First-principles data

When the (100) surface of Mg2Cd3S3Se2 in Imm2 (8.3 Å film) is calculated with AM05, the E$_{surf}$ is 0.44 J/m^2. When Cd substituting for Sb in a sheet of ScSbSe3 (1 in 4) is calculated with SOGGA, the substitutional energy is 0.24 eV. When Br$_{3}$ClOs in #9 is calculated with HSE, the calculated largest gap near E$_{F}$ is 0.932 eV, the calculated energy gap between occupied and unoccupied states is 0.932 eV and the largest on-site spin moment is 1.263 μB. When Ru replacing Pb in tetragonal perovskite lead titanate (1 out of 8) is calculated with GGA-PBEsol, the substitutional energy is 3.41 eV. When Y2Pd3RhGe4 in C222 is calculated with GGA-PBEsol (remark: doubtful: it relaxed to a cell whose proportions differ from the given one's by over 8%), the N(E) within ~0.4 eV of E$_{F}$ is 0.488 states/eV per atom. We ran vdW-DF-cx on In replacing Mo (3-fold site) in CHfMoN in #157 (1 out of 9) (remark: doubtful: it includes the strain energy of another functional's geometry) and found that its substitutional energy is 1.90 eV. We ran r²SCAN on the neutral Ca vacancy in intermetallic Ca$_{2}$MgCu$_{2}$ in #164 (30-site supercell) and found that its N(E) within ~0.4 eV of E$_{F}$ is 0.607 states/eV per atom. When platinum aluminum silicide (PtAl$_{4}$Si) in #123 is calculated with r²SCAN, the N(E) within ~0.4 eV of E$_{F}$ is 0.265 states/eV per atom.